Formula; Space group; experimental value; Functional; Result
WO3; I-42d; WO3 (P21/c): size of the birefringence = 0.42 (single crystal, 298 K, maximum birefringence, modified Chaulnes method), refractive index = 2.3; r²SCAN+U, of the electrons alone, at long wavelengths; "double refraction 0.014; refractive index 2.088"
Hf2O (011) surface; Pnnm, no. 58; -; r2SCAN; surface energy σ 1.95 J/m2